Computed values

a-HfO2 with a surface OH coverage of 6.7 per nm², reaction [C2H5S]* + HfCp(NMe2)3 → NMe2* + [C2H5S]Hf(C5H5)(NMe2)2 (HfCp(NMe2)3 = (cyclopentadienyl)tris(dimethylamido)hafnium) at a full inhibitor layer of ethanethiol (bound by EtSH + OH* → C2H5S* + H2O; 3.3 per nm²), 1.19 nm² periodic slab, gas held at 10 Pa by transition-state theory on rev-vdW-DF2//r2SCAN+rVV10 (remark: not checked against measurements; an unconfirmed saddle; one patch of a glass that a learned potential made; with estimated vibrations) -> common logarithm of the forward reaction rate coefficient (per second, from the adsorbed state) at 250 °C -2.4